Computed values

Compound	Space group	Theory	Result
Mg₃Rh₄Sb	R3̄m	DFT-r2SCAN	shear modulus 84.3 GPa; Young's modulus 212 GPa; Poisson ratio 0.26; density 8.32 g/cm³; hydrostatic bulk modulus 147 GPa; universal anisotropy index 0.07
CdNpO₆Rh	P3̄1c	r2SCAN shifted to the HSE06 gap	refractive index at 589 nm (across c) 2.43; refractive index at 589 nm (along c) 1.63
LiO₆TiV₂	P1	DFT-HSE06	calculated band gap 2.17 eV
AcHS	P6₃/mmc	r2SCAN shifted to the HSE06 gap	onset of direct absorption at 1 per μm 3.99 eV; calculated onset above band gap 0.59 eV; onset of direct absorption at 10 per μm 4.35 eV; direct absorption at 589 nm 0.00 per μm; efficiency of an ideal solar cell 0.5 μm thick by direct absorption 0.2 %
Ag₂Br₆HgPb	R3	r2SCAN+rVV10 shifted to the HSE06 gap	refractive index at long wavelengths 2.24; electronic permittivity 5.01; refractive index at 589 nm 2.40; birefringence at long wavelengths 0.021; birefringence at 589 nm 0.032; onset of direct absorption at 1 per μm 2.68 eV
Ca3Mg7In4	C2/m	DFT-r2SCAN	colour CIELAB (L*) 85; colour CIELAB (a*) -1; colour CIELAB (b*) 1; colour CIELAB (C*) 1
Li₂N₄PuSr₂	C2/m	r2SCAN shifted to the HSE06 gap	refractive index at long wavelengths 3.05; electronic permittivity 9.27; birefringence at long wavelengths 1.312; birefringence at 589 nm 2.315; onset of direct absorption at 1 per μm 1.72 eV; calculated onset above band gap 0.15 eV
InPd₃Pt₄	C2/m	DFT-r2SCAN	resistivity times mean free path along worst axis 11.1 ×10⁻¹⁶ Ω m²
CuAgAuZn	I-4m2	DFT-r2SCAN	states at Fermi level with spin-orbit coupling 0.27 per eV per atom
Al₉Pt₃Sc₂	C2/c	DFT-r2SCAN	electrons per atom (filled shells, Sc 3d) 2.1; band centre from the Fermi level (filled shells, Sc 3d) -2.36 eV; electrons per atom (filled shells, Pt 5d) 9.0; band centre from the Fermi level (filled shells, Pt 5d) -5.46 eV; electrons per atom (filled shells, Al 3p) 2.2; band centre from the Fermi level (filled shells, Al 3p) -4.70 eV
AlRu₄Ti₃	I4/mmm	DFT-r2SCAN	colour CIELAB (L*) 81; colour CIELAB (a*) -3; colour CIELAB (b*) 0.00; colour CIELAB (C*) 3
Pd2AgAu	I4/mmm	DFT-r2SCAN	interband ε2 (3 eV) 11; interband ε2 (5 eV) 5.0